Computed values

conversion of [Cu(NO₃)(H₂O)₃] to [Cu(NO₃)(OH)(H₂O)]⁻ in water by H⁺ dissociation coupled with H₂O elimination, ligand, in any protonation state: nitrate / r²SCAN-D4/SMD//B3LYP-D4 with 12 explicit outer waters (remark: the same calculation in ωB97M-V/SMD missed its lab check; the method's mean absolute error on like measurements is 2.6 log units) / −log₁₀ Ka (T = 25 °C): 7.2
solution-phase equilibrium [VOCl₂(H₂O)₃]⁺ ⇄ [VOCl₂(OH)(H₂O)₂] + H⁺ (solvent: water) / r²SCAN-D4/SMD//B3LYP-D4 with no outer waters and a literature proton hydration energy (remark: the same calculation in ωB97M-V/SMD missed its lab check; the method's mean absolute error on like measurements is 4.0 log units) / −log₁₀ Ka (T = 25 °C): -12.1